Au8 Bi1 Sn2 (C2/m, no. 12) by r2SCAN -> DOS(E_F) (with SOC) 0.38 per eV per atom